Calculated properties

Within r2SCAN+rVV10, a surface Al atom (bonded to 4 N; level with the adsorbate-free surface's top heavy atom) beside reacted F2 (split into 2 × F (on Al)) on bare AlN(10-10) (coverage 1.08 per nm²) (remark: other products may be lower) is found to have a shortest Al–N bond of 1.80 Å and a d$_{max}$(Al–N) of 1.97 Å.